N on a lattice site next to a H interstitial defect (N_Ge–H_i) in germanium-I (at the measured lattice, charge 0, C3v symmetry, local vibrational mode: the highest of 4, mainly a stretch of N-H) was studied in r²SCAN (remark: rough, as the stretch pulls hard on its neighbours), where its H→D isotope shift of the defect's harmonic vibrational frequency equals -714.6 cm-1, its H/D wavenumber ratio in the harmonic approximation on deuteration of the defect equals 1.366 and its harmonic ¹⁴N → ¹⁵N isotope shift for the defect N atom equals -6.1 cm-1. Within r²SCAN, Te on Si's site next to interstitial N in diamond cubic Si [Fd-3m] (charge +1, Cs symmetry, local vibrational mode: the 2nd highest of 3) is found to have a harmonic ¹⁴N → ¹⁵N isotope shift for the defect N atom of -14.4 cm-1 and a change in harmonic wavenumber when one silicon-28 atom 1.74 Å from the defect's nitrogen is replaced by silicon-30 of -5.5 cm-1. An As dopant on a Si site next to antisite C on the Si sublattice (As_Si–C_Si) in 4H-silicon carbide (4H polytype, charge +1, C1 symmetry, local vibrational mode: the 6th highest of 6 found about its light atoms, mainly a stretch of C-C, in a phonon gap) was studied in r²SCAN (remark: its lab check passed, but had no case like this; the defect has a further local mode, which wasn't calculated), where its harmonic vibrational frequency shift on substituting ¹³C for the defect's ¹²C equals -4.2 cm-1 and its harmonic isotope shift ν(¹³C) − ν(¹²C) for one C neighbor 1.68 Å from the defect's C equals -12.2 cm-1. Within r²SCAN, B on Si's site next to Mg on Si's site in alpha-quartz SiO2 [P3221] (charge 0, C1 symmetry, local vibrational mode: the 2nd highest of 4) (remark: its lab check passed, but had no case like this) is found to have an isotopic shift Δν in the harmonic approximation (¹⁰B relative to ¹¹B at the B atom of the defect) of 34.3 cm-1. A C dopant on a Si site next to a P dopant on a Si site (C_Si–P_Si) in beta-silicon nitride [P6_3/m] (charge -1, C1 symmetry, local vibrational mode: the 4th highest of 5, in a phonon gap) was studied in r²SCAN (remark: its lab check passed, but had no case like this), where its harmonic vibrational frequency shift on substituting ¹³C for the defect's ¹²C equals -0.5 cm-1. Within r²SCAN, a N dopant on an O site next to a N dopant on an O site (N_O–N_O) in monoclinic zirconia (charge +3, at a 3-fold site of O, C1 symmetry, local vibrational mode: the only one, mainly a stretch of N-N) (remark: its lab check passed, but had no case like this) is found to have a ¹⁴N → ¹⁵N isotope shift of the harmonic frequency with both defect N atoms substituted of -64.1 cm-1. A N self-interstitial next to a N self-interstitial (N_i–N_i) in wurtzite gallium nitride (charge +2, Cs symmetry, local vibrational mode: the 6th highest of 8 found about its light atoms, mostly of atoms other than the defect's N and N, in a phonon gap) was studied in r²SCAN (remark: its lab check passed, but had no case like this; the defect has a further local mode, which wasn't calculated), where its ¹⁴N → ¹⁵N isotope shift of the harmonic frequency with both defect N atoms substituted equals -1.6 cm-1. Within r²SCAN, a H interstitial defect next to a H interstitial defect (H_i–H_i) in ferroelectric orthorhombic hafnium oxide (charge 0, C1 symmetry, local vibrational mode: the 2nd highest of 4, a rattling of H2 mixed with its rotation, which is far from harmonic) is found to have a Δω_harm (H → D at both defect H atoms) of -341.7 cm-1 and a H/D wavenumber ratio in the harmonic approximation on deuteration of both of the defect's hydrogen atoms of 1.388.